Simulation summary

Crystal  Symmetry  System  Method  Remark  Result
ZnHgSeTe  Pmn21  (010)-oriented surface, 8.7 Å thick layer  DFT (LDA)  -  CBM depth below vacuum 4.09 eV
Sn2NiMg  Cmmm  (100)-oriented surface, 9.2 Å thick layer  DFT (LDA)  doubtful: it includes the strain energy of another functional's geometry  surface energy γ 0.93 J m-2
LiB6C  Amm2  neutral B vacancy (site 3 of 5), 64-atom cell  DD-RSH-CAM  doubtful: the run may have ended in a false, metastable or unconverged electronic or spin state  calculated largest E_g near the Fermi energy 0.577 eV; calculated HOMO-LUMO energy gap ΔE_HL 0.000 eV; net spin magnetic moment per cell 0.000 μ_B; largest local magnetic moment (spin contribution) 0.000 μ_B
PtSSe  -  As_Se defect (site 2 of 3) in a sheet, 1 out of 9  DFT-PBEsol  doubtful  work function φ 5.40 eV
ZrY2As3  I4/mmm  (100)-oriented surface, 8.0 Å thick layer  mBEEF  -  work function φ 3.74 eV
Al3Ga4InN8  P3m1  V_Al^{0} defect (site 1 of 3), 48-atom supercell  DFT-r2SCAN  -  mean outward displacement of first-shell atoms from the defect site 0.291 Å; largest host-atom relaxation distance 0.314 Å
SnYb2  P63/mmc  Xe_i^{0} defect, 36-atom supercell  SCAN  -  average DOS within approximately ±0.4 eV of the Fermi level 0.198 states/eV per atom
UH2O4  Cmce  Pu substituting for U, 1 in 8  DFT-PBEsol  -  substitutional energy 1.56 eV
NiSr8Ba6  R-3  (11-20)-oriented surface, 11.3 Å thick layer  BEEF-vdW  -  average DOS within approximately ±0.2 eV of the Fermi level 1.377 states/eV per atom
Zn2Ca3Si4  C2/m  (010)-oriented surface, 8.2 Å thick layer  DFT-r2SCAN  -  surface energy γ 1.10 J m-2
Ta3NbO10  Pm  -  DFT-r2SCAN  -  mean bond length at the Ta site for 5-fold coordination 1.927 Å; mean bond length at the Nb site for 5-fold coordination 1.926 Å
Co2PdGe2  P4/mbm  (100)-oriented surface, 13.6 Å thick layer  DFT (LDA)  -  calculated electronic band gap 0.00 eV